Simulation summary

LC-ωPBE-D3(BJ)/SMD//B3LYP-D4 predicts that the aqueous cleavage of the Si-H bond of SiH(NH2)2-H (a cluster model of hydrogen-rich nitride or polysilazane) by HF (3 additional explicit water molecules, 1 M etchant, associative mechanism) (remark: this method missed its lab check; the change with temperature is unreliable; probably overstates the barrier, as another protonated group would leave first) has a log₁₀(k_TST/s⁻¹) per bond (80 °C, [etchant] = 1 M) of -0.1.
r2SCAN+rVV10 with HSE06 band edges + a polaron self-interaction correction gives a Na_Mg center in MgZnSe2 [P-4m2] (alloy with ordered site occupancies) (remark: this method missed its lab check on levels) a 0–0 transition energy for electron capture starting from charge state 0 of 2.20 eV, a relaxation energy for electron capture in charge state 0 of 0.39 eV, a mean phonon energy ħω for electron capture at q = 0 of 25 meV, a lower bound to the Huang-Rhys S factor for electron capture at a centre in charge state 0 of 15.3, a classical ΔE_b for nonradiative electron capture at charge 0 of 2.13 eV and an emission FWHM at room temperature for electron capture in charge state 0 of 0.35 eV.
PBEsol ΔSCF on r2SCAN+rVV10 geometries predicts that a Cl atom (bonded to Si; one of 5 alike) of intact adsorbed Si2Cl6 on β-Si3N4(0001) surface with 6.0 OH and 6.0 NH groups per nm² (0.67 nm⁻² coverage) (remark: its lab check passed, but had no case like this; the surface is metastable, as it has a lower form; partly dissociated, with a bond stretched by over 18%; a bond of the surface opens) has an E_B(Cl 2p3/2) (adsorbate-free surface E_vac = 0, calibrated to one experimental line) of 205.24 eV.
r2SCAN+rVV10 on rev-vdW-DF2 geometries gives an ordered monolayer of the thiol C11H25NS (R-SH → RS* + ½ H2, R = 11-aminoundecyl) on bare Ta(110) (5.21 molecules per nm², 2 per cell) (remark: this kind of calculation missed its lab check; such changes were mostly too negative) a work function shift relative to the uncoated surface of -2.32 eV.
r2SCAN on HSE06 geometries gives a Fe_Hf center in HfZrO4 [Pc] (polar orthorhombic phase, Hf and Zr in alternate (001) planes, charge +1, spin 5/2, about C1 symmetry, nucleus: O with 1 Fe at 1.86 Å and 2 Zr at 2.10 to 2.25 Å, 1.86 Å from the atom with the most spin) (remark: a lower, rearranged state exists) a ¹⁷O quadrupole coupling constant of -5.00 MHz and a net spin within the atom's Voronoi cell of 0.086 electrons.
PBEsol ΔSCF on r2SCAN+rVV10 geometries predicts that an Al atom (in AlCl2; bonded to 2 Cl, and to 2 Ge of the surface) of the adsorbed product of the step AlCl3 → AlCl2* + Cl* on pristine p(2×2)-reconstructed Ge(100) with buckled dimers (0.78 nm⁻² coverage) (remark: not checked against measurements; the product may have lower forms) has a ΔBE(Al 2p3/2) vs. gas-phase AlCl3 (reference Al bonded to 3 Cl) of -4.22 eV.
a mean-field microkinetic model on RPBE//rev-vdW-DF2 (worse than guessing on published processes) gives the Ni(acac)2/H2O thermal ALD process for Ni on Ni(111) (doses: 10 Pa for 2 s then 100 Pa for 10 s, with 5 s purges, acac: acetylacetonate) (remark: this model missed its lab check; the model has no sink for the precursor's carbon, so any that stays limits growth; no growth of Ni; that may be false, as this functional puts deposition too far uphill) a net Ni growth per cycle at 100 °C of 0.00 atoms/nm², a net Ni growth per cycle at 200 °C of 0.00 atoms/nm², a net Ni growth per cycle at 300 °C of 0.00 atoms/nm² and a net Ni growth per cycle at 400 °C of 0.00 atoms/nm².
r2SCAN+rVV10//rev-vdW-DF2 gives SiH4* → SiH3* + H* on F-precovered, Si-terminated Mo3Si(110) (17.7 F/nm²) (periodic surface cell of 1.35 square nanometres) (remark: the same calculation in rev-vdW-DF2 missed its lab check on clean surfaces' barriers; the barrier may be too high, as the path starts above the reactants' lowest state; the surface itself rearranges; the layer rearranges into a higher form than its reference, and a lower one may exist) an E_a,app (from the gas-phase reactant) of 2.16 eV.
hybrid DFT (HSE06) predicts that the (S_C–O_i) defect complex in 4H-SiC (4H polytype, charge +1, spin 1/2, on the quasi-cubic site of C, about C1 symmetry, nucleus: Si with 1 O at 1.78 Å and 4 C at 1.90 to 1.95 Å, 1.9 Å from the atom with the most spin) (remark: this charge is never the stable one) has a net spin within the atom's Voronoi cell of -0.008 electrons, a net s-electron spin within the atom's projector augmented-wave sphere of -0.002 electrons and a p-projected spin magnetization within the atom's PAW sphere of -0.005 electrons.
RPBE//r2SCAN+rVV10 gives the reaction O-SiHMe2* + O3 → O-SiHMe(OOOMe)* (oxidant's insertion; following O-H* + SiH2Me2 → O-SiHMe2* + H2; the grafted Si is bonded to one O of the surface) on α-cristobalite SiO2(101) with 4.9 single silanols per nm² (1.63 nm² cell) (remark: not checked against measurements) an adsorption energy prior to reaction, negative for binding of 0.08 eV and a ΔE_rxn from the separated reactants to the product, at the most favourable site found of -2.15 eV.
r2SCAN on HSE06 geometries predicts that N on B's site in h-BN [P63/mmc] (at the measured lattice, charge -1, spin 1/2, about Cs symmetry, nucleus: N with 2 N at 1.42 Å, part of the defect and with the most spin) (remark: a lower, rearranged state exists) has an e²Qq/h (¹⁴N) of 4.86 MHz and a net spin within the atom's Voronoi cell of 0.593 electrons.
HSE06 on r2SCAN+rVV10 geometries predicts that nonpolar layered hexagonal AlN in which the layers are held flat, magnesium substitutes for 6.25% of the cations and 2.08% of the nitrogen sites are left empty to compensate (no applied stress, one SQS realization with cell contents Al45Mg3N47) (remark: not checked against measurements) has an E − E_wz of 154.4 meV per formula unit.
ωB97M-V/SMD//B3LYP-D4 predicts that W–O bond cleavage in WO2(OH)-OWO2OH (a cluster model of WO3) by HF in aqueous solution (with 2 extra explicit water molecules and 1 M etchant, route where the new group first attaches to the metal) (remark: this method missed its lab check; no saddle was found, so a constrained structure stands in for it; includes the metal's uptake of water; the metal may hold too few waters; forms with a further bridge, which can be much lower, were left out) has an electronic energy of the third transition state (W–O bond breaking) with respect to the separated reactants of -71.2 kJ/mol.
r2SCAN+rVV10//rev-vdW-DF2 predicts that the reaction Si3H8* + Cl* → SiH3SiH2SiH2* + HCl* on Ru/Si-terminated CsCl-type RuSi(110) precovered with 7.2 Cl per nm² (0.97 nm² cell) (remark: the same calculation in rev-vdW-DF2 missed its lab check on clean surfaces' barriers; an adsorbed state may be short-lived; the surface itself rearranges; the layer rearranges into a higher form than its reference, and a lower one may exist; the barrier may be too high, as the path starts above the reactants' lowest state; the barrier may be too low, as DFT didn't follow the whole path) has a reverse activation energy relative to the separately adsorbed products of 1.65 eV.
hybrid DFT (HSE06) predicts that yttrium and molybdenum co-doped tetragonal-phase HfO2 (P42/nmc), at 6.25% and 3.12% of cation sites, respectively (no applied stress, one SQS realization with cell contents Hf29Y2MoO64) (remark: not checked against measurements; the tetragonal cell is distorted, and is tetragonal only on average; the cell is held, and may deform if free) has an average ion-clamped dielectric constant ε_∞ of 4.45.
DFT (r2SCAN) gives a V_O–F complex near the Al2O3/4H-SiC(0001) interface (depth 0.8 Å in a-Al2O3 from interface 1, on Si-face 4H-SiC (0001)) (remark: one site in one model; shallow levels aren't counted; includes a wider rearrangement of the stack) a stable charge state q at E_F = E_V (4H-SiC) of 1 e and a defect charge state with the Fermi level at the conduction band edge of 4H-SiC of -1 e.